Simulation summary

r2SCAN+rVV10 gives a C atom (in C5H7O2; bonded to 3 H and C; one of 2 alike) of reacted acetylacetone (enol) (split into C5H7O2 (on Hf) and H (on O)) on pristine monoclinic HfO2(001) (coverage 0.95 × 10¹⁴ cm⁻²) (remark: the surface is metastable, as it has a lower form; other products may be lower) a shortest C-H bond distance of 1.09 Å, a d_max(C–H) of 1.10 Å, a bonded C–C distance of 1.48 Å and a z coordinate relative to the highest non-hydrogen atom of the slab without adsorbate of 2.4 Å. r2SCAN+rVV10 gives a C atom (in a molecule with no bond to the surface; bonded to 3 H and N; one of 4 alike) of intact adsorbed SiMe2(NMe2)2 on silanol-terminated SiO2 (α-cristobalite, (101) face) with 4.9 single ≡Si–OH sites per nm² (coverage 0.61 × 10¹⁴ cm⁻²) a shortest C-H bond distance of 1.09 Å, a d_max(C–H) of 1.10 Å, a bonded C–N distance of 1.45 Å and a z coordinate relative to the highest non-hydrogen atom of the slab without adsorbate of 2.1 Å. r2SCAN+rVV10 predicts that a C atom (in C8H23HfN4; bonded to 2 H and N, and to 3 W of the surface) of reacted Hf(NMe2)4 (split into C8H23HfN4 (on W) and H (on W)) on clean (110) surface of tungsten (coverage 0.88 × 10¹⁴ cm⁻²) (remark: other products may be lower) has a shortest C-H bond distance of 1.11 Å, a d_max(C–H) of 1.13 Å, a bonded C–N distance of 1.47 Å, a minimum C–W bond distance to the substrate of 2.34 Å, a longest C–W bond length to the surface of 2.45 Å and a z coordinate relative to the highest non-hydrogen atom of the slab without adsorbate of 1.8 Å. r2SCAN+rVV10 gives a C atom (in C2H6NSi; bonded to 3 H and N; one of 2 alike) of reacted SiH3(NMe2) (split into C2H6NSi (on Ru) and 3 × H (on Ru)) on clean (0001) surface of ruthenium (coverage 0.99 × 10¹⁴ cm⁻²) (remark: other products may be lower) a shortest C-H bond distance of 1.09 Å, a d_max(C–H) of 1.10 Å, a bonded C–N distance of 1.45 Å and a z coordinate relative to the highest non-hydrogen atom of the slab without adsorbate of 4.1 Å. r2SCAN+rVV10 predicts that a C atom (in C8H8O2Ru; bonded to 2 H and 2 C; one of 2 alike) of the adsorbed product of the step Ru(chd)(CO)3 → Ru(chd)(CO)2* + CO (chd = 1,3-cyclohexadiene) on β-Si3N4(0001) slab terminated by 6.0 NH2 and 6.0 NH per square nanometer of surface (coverage 0.67 × 10¹⁴ cm⁻²) (remark: the product may have lower forms) has a shortest C-H bond distance of 1.09 Å, a d_max(C–H) of 1.10 Å, a shortest C–C bond length of 1.51 Å, a maximum bond distance r_max(C–C) of 1.54 Å and a z coordinate relative to the highest non-hydrogen atom of the slab without adsorbate of 2.3 Å. r2SCAN+rVV10 gives a C atom (in C8H10O2Ru; bonded to 3 H and C; one of 2 alike) of reacted tricarbonyl(2,3-dimethylbutadiene)ruthenium (split into C8H10O2Ru (on Mo) and CO (on Mo)) on bare Mo(110) (coverage 0.89 per nm²) (remark: other products may be lower) a shortest C-H bond distance of 1.09 Å, a d_max(C–H) of 1.10 Å, a bonded C–C distance of 1.50 Å and a z coordinate relative to the highest non-hydrogen atom of the slab without adsorbate of 5.0 Å. r2SCAN+rVV10 predicts that a C atom (in C4H10Ga; bonded to 2 H, C and Ga; one of 2 alike) of reacted GaEt3 (split into C4H10Ga (on Si) and C2H5 (on Si)) on bare (100)-oriented silicon surface with asymmetric dimers in a primitive (2×2) pattern (coverage 0.85 × 10¹⁴ cm⁻²) (remark: other products may be lower) has a shortest C-H bond distance of 1.09 Å, a d_max(C–H) of 1.10 Å, a bonded C–C distance of 1.53 Å, a bonded C–Ga distance of 1.97 Å and a z coordinate relative to the highest non-hydrogen atom of the slab without adsorbate of 3.0 Å.